DFT results

orthorhombic RhPd2Cu5 (Fmmm) was studied in GGA-PBEsol, where its mean density of states in a window of roughly ±0.4 eV centred on E_F equals 0.941 states/eV per atom.
Within GGA-PBEsol, the tetragonal Ru2CoAl2 (101) surface (I4/mmm) (thickness t = 9.0 Å) is found to have a magnetic moment per atom of 0.44 μB/atom.
Within GGA-PBEsol, tetragonal La2NiAl4Ge2 (I4/mmm) is found to have a mean atomic volume of 19.7 Å^3/atom.
A neutral In-on-Pd antisite (next to 6 In and 3 U) in UPdIn (P31m) (27-atom cell) was studied in HSE03, where its mean density of states in a window of roughly ±0.4 eV centred on E_F equals 0.558 states/eV per atom, its spin polarization ratio near the Fermi energy equals 27.97 %, its net spin magnetization integrated over the cell equals 23.32 μ_B and its highest spin magnetic moment among all atomic sites equals 2.610 μ_B.